First-principles data

formula  case  method  magnetic moment within the Si's atomic spheres (at 116.45 fs) [μB]
Si(100)-(2×1), with one Br on each dimer atom  recoil ejection of Si from the surface, kick along the outward normal to the Si atom, which has 4 Si-Si bonds to the surface and lies 3.31 Å below the highest atom, 1.18 nm² cell at 0 K, one trajectory after a recoil of 17.93 eV  r²SCAN molecular dynamics  0.52